formula, space group, method, remark, me* [m_0]
Ag2 Cd4 Ga1 In1 Se8, Amm2, AM05, -, 0.05
Al3 As2 Ga1 Sb2, Amm2, DFT-PBEsol, doubtful, 0.07
Br2 Cs1 F1, P4/mmm, DFT-HSE06, -, 0.43
LiScPdSn, F-43m, DFT-PBEsol, doubtful, 1.13
Br6 Ca1 In1 Pb1 Tl1, R3, DFT-PBEsol, doubtful, 0.79
Cl1 Cs1 K2 O1, P4/mbm, DFT-r2SCAN, -, 0.42
Al3 As4 S16 Sc1, I-4, DFT-HSE06, -, 0.77
O3 Pd1 Sr1, Cmcm, DFT-r2SCAN, doubtful, 1.32